First-principles data

## gaseous Cu(Me-amd), 10 Pa in 100 Pa of N2, Me-amd: N,N'-dimethylacetamidinate
ωB97M-V//PBE0-D3(BJ) results
remark: not checked against measurements; unsure, as CCSD(T) disagrees
common logarithm of the equilibrium monomer content at 100 °C, as a fraction of formula units: -20.2
common logarithm of the equilibrium monomer content at 200 °C, as a fraction of formula units: -14.3
common logarithm of the equilibrium monomer content at 300 °C, as a fraction of formula units: -10.4
common logarithm of the equilibrium monomer content at 400 °C, as a fraction of formula units: -7.8

## gaseous RuOF4, partial pressure 10 Pa in 100 Pa of N₂
CCSD(T)//PBE0-D3(BJ) results
remark: not checked against measurements
common logarithm of the equilibrium monomer content at 100 °C, as a fraction of formula units: 0.0
common logarithm of the equilibrium monomer content at 200 °C, as a fraction of formula units: 0.0
common logarithm of the equilibrium monomer content at 300 °C, as a fraction of formula units: 0.0
common logarithm of the equilibrium monomer content at 400 °C, as a fraction of formula units: 0.0

## gaseous AlCl3, partial pressure 10 Pa in 100 Pa of N₂
CCSD(T)//PBE0-D3(BJ) results
remark: not checked against measurements
common logarithm of the equilibrium monomer content at 100 °C, as a fraction of formula units: -2.7
common logarithm of the equilibrium monomer content at 200 °C, as a fraction of formula units: -0.8
common logarithm of the equilibrium monomer content at 300 °C, as a fraction of formula units: 0.0
common logarithm of the equilibrium monomer content at 400 °C, as a fraction of formula units: 0.0

## gaseous HfI4, 10 Pa in 100 Pa of N2
ωB97M-V//PBE0-D3(BJ) results
remark: not checked against measurements
common logarithm of the equilibrium monomer content at 100 °C, as a fraction of formula units: 0.0
common logarithm of the equilibrium monomer content at 200 °C, as a fraction of formula units: 0.0
common logarithm of the equilibrium monomer content at 300 °C, as a fraction of formula units: 0.0
common logarithm of the equilibrium monomer content at 400 °C, as a fraction of formula units: 0.0

## gaseous HfCl4, partial pressure 10 Pa in 100 Pa of N₂
r2SCAN-D4//PBE0-D3(BJ) results
remark: not checked against measurements
common logarithm of the equilibrium monomer content at 100 °C, as a fraction of formula units: 0.0
common logarithm of the equilibrium monomer content at 200 °C, as a fraction of formula units: 0.0
common logarithm of the equilibrium monomer content at 300 °C, as a fraction of formula units: 0.0
common logarithm of the equilibrium monomer content at 400 °C, as a fraction of formula units: 0.0

## gaseous MoBr4, partial pressure 10 Pa in 100 Pa of N₂
ωB97M(2)//PBE0-D3(BJ) results
remark: not checked against measurements; a ground state's spin is unsure
common logarithm of the equilibrium monomer content at 100 °C, as a fraction of formula units: 0.0
common logarithm of the equilibrium monomer content at 200 °C, as a fraction of formula units: 0.0
common logarithm of the equilibrium monomer content at 300 °C, as a fraction of formula units: 0.0
common logarithm of the equilibrium monomer content at 400 °C, as a fraction of formula units: 0.0

## gaseous ZrCl4, 10 Pa in 100 Pa of N2
ωB97M(2)//PBE0-D3(BJ) results
remark: not checked against measurements
common logarithm of the equilibrium monomer content at 100 °C, as a fraction of formula units: 0.0
common logarithm of the equilibrium monomer content at 200 °C, as a fraction of formula units: 0.0
common logarithm of the equilibrium monomer content at 300 °C, as a fraction of formula units: 0.0
common logarithm of the equilibrium monomer content at 400 °C, as a fraction of formula units: 0.0

## gaseous BH3, partial pressure 10 Pa in 100 Pa of N₂
PBE0-D3(BJ) results
remark: not checked against measurements
common logarithm of the equilibrium monomer content at 100 °C, as a fraction of formula units: -7.9
common logarithm of the equilibrium monomer content at 200 °C, as a fraction of formula units: -5.1
common logarithm of the equilibrium monomer content at 300 °C, as a fraction of formula units: -3.2
common logarithm of the equilibrium monomer content at 400 °C, as a fraction of formula units: -1.9

## gaseous Al(CH3)2Cl, partial pressure 10 Pa in 100 Pa of N₂
ωB97M(2)//PBE0-D3(BJ) results
remark: not checked against measurements
common logarithm of the equilibrium monomer content at 100 °C, as a fraction of formula units: -1.8
common logarithm of the equilibrium monomer content at 200 °C, as a fraction of formula units: -0.1
common logarithm of the equilibrium monomer content at 300 °C, as a fraction of formula units: 0.0
common logarithm of the equilibrium monomer content at 400 °C, as a fraction of formula units: 0.0

## gaseous MoOCl4, partial pressure 10 Pa in 100 Pa of N₂
CCSD(T)//PBE0-D3(BJ) results
remark: not checked against measurements
common logarithm of the equilibrium monomer content at 100 °C, as a fraction of formula units: 0.0
common logarithm of the equilibrium monomer content at 200 °C, as a fraction of formula units: 0.0
common logarithm of the equilibrium monomer content at 300 °C, as a fraction of formula units: 0.0
common logarithm of the equilibrium monomer content at 400 °C, as a fraction of formula units: 0.0

## gaseous TaCl5, 10 Pa in 100 Pa of N2
CCSD(T)//PBE0-D3(BJ) results
remark: not checked against measurements
common logarithm of the equilibrium monomer content at 100 °C, as a fraction of formula units: 0.0
common logarithm of the equilibrium monomer content at 200 °C, as a fraction of formula units: 0.0
common logarithm of the equilibrium monomer content at 300 °C, as a fraction of formula units: 0.0
common logarithm of the equilibrium monomer content at 400 °C, as a fraction of formula units: 0.0

## gaseous HfBr4, partial pressure 10 Pa in 100 Pa of N₂
ωB97M(2)//PBE0-D3(BJ) results
remark: not checked against measurements
common logarithm of the equilibrium monomer content at 100 °C, as a fraction of formula units: 0.0
common logarithm of the equilibrium monomer content at 200 °C, as a fraction of formula units: 0.0
common logarithm of the equilibrium monomer content at 300 °C, as a fraction of formula units: 0.0
common logarithm of the equilibrium monomer content at 400 °C, as a fraction of formula units: 0.0

## gaseous RuCl4, partial pressure 10 Pa in 100 Pa of N₂
r2SCAN-D4//PBE0-D3(BJ) results
remark: not checked against measurements; a ground state's spin is unsure
common logarithm of the equilibrium monomer content at 100 °C, as a fraction of formula units: -1.4
common logarithm of the equilibrium monomer content at 200 °C, as a fraction of formula units: -0.1
common logarithm of the equilibrium monomer content at 300 °C, as a fraction of formula units: 0.0
common logarithm of the equilibrium monomer content at 400 °C, as a fraction of formula units: 0.0

## gaseous AlI3, 10 Pa in 100 Pa of N2
ωB97M(2)//PBE0-D3(BJ) results
remark: not checked against measurements
common logarithm of the equilibrium monomer content at 100 °C, as a fraction of formula units: -0.6
common logarithm of the equilibrium monomer content at 200 °C, as a fraction of formula units: 0.0
common logarithm of the equilibrium monomer content at 300 °C, as a fraction of formula units: 0.0
common logarithm of the equilibrium monomer content at 400 °C, as a fraction of formula units: 0.0

## gaseous CoCl2, 10 Pa in 100 Pa of N2
ωB97M-V//PBE0-D3(BJ) results
remark: not checked against measurements; spin-contaminated; a ground state's spin is unsure
common logarithm of the equilibrium monomer content at 100 °C, as a fraction of formula units: -3.1
common logarithm of the equilibrium monomer content at 200 °C, as a fraction of formula units: -1.2
common logarithm of the equilibrium monomer content at 300 °C, as a fraction of formula units: -0.1
common logarithm of the equilibrium monomer content at 400 °C, as a fraction of formula units: 0.0

## gaseous MoO2Cl2, partial pressure 10 Pa in 100 Pa of N₂
CCSD(T)//PBE0-D3(BJ) results
remark: not checked against measurements
common logarithm of the equilibrium monomer content at 100 °C, as a fraction of formula units: 0.0
common logarithm of the equilibrium monomer content at 200 °C, as a fraction of formula units: 0.0
common logarithm of the equilibrium monomer content at 300 °C, as a fraction of formula units: 0.0
common logarithm of the equilibrium monomer content at 400 °C, as a fraction of formula units: 0.0